When a C atom (bonded to 1 H at 1.10 Å and 3 Si at 1.86 to 1.87 Å; bonded to the added H; 1.0 Å into the 4H-SiC from the interface at the Si face (0001) of 4H-SiC) at a Si vacancy with added 3 H (charge 0; spin moment 1 μB; 3.1 Å into the 4H-SiC from the interface at the Si face (0001) of 4H-SiC) in a stack of SiO2 on the polar faces of 4H-SiC is calculated with DFT-HSE06 (remark: one small model of the interface), the ground-state intrinsic atomic orbital charge q_IAO of C is -1.02 e.